Calculated properties

crystal & space group & system & theory & remark & result \\
\hline
Ga3AlNP3 & Pmm2 & - & PET-OMat-S (machine-learned potential) & without LO-TO splitting & highest phonon wavenumber at q = 0 (without LO–TO splitting) 486 cm⁻¹ \\
HgSc2Zr & P4/mmm & - & BEEF-vdW & - & E_form -0.2 eV/atom \\
GeO2 & C2/m & ε_[001] = +1%, uniaxial & DFT-PBEsol & - & electron band mass 0.54 m_e \\
Mn2RhAuSb2 & P-4m2 & - & DFT (LDA) & - & net spin moment 1.3 Bohr magnetons per atom \\